With DFT (r2SCAN), we obtain for an O atom (bonded to 2 Ga and 1 Zn; 2.42 Å from the defect) at an O vacancy (charge +2; the missing O was bonded to 2 Ga and 2 Zn; nearest metals Zn at 2.1 Å, Ga at 2.3 Å, Ga at 2.4 Å, Zn at 2.4 Å and Ga at 2.9 Å) in low-density non-crystalline InGaZnO$_4$ (mass density 5.53 g/cm³) (remark: such values missed their lab check; a learned potential made the glass) a quadrupole coupling C_Q of ¹⁷O of 5.01 MHz and a field-gradient asymmetry η of 0.32.